r2SCAN+rVV10 gives a Mo₀.₅W₀.₅S₂/molybdenum disulfide heterobilayer a binding energy E_b of 17.8 meV/Å^2, an interlayer distance of 3.40 Å and an interface dipole of -0.00331 eV.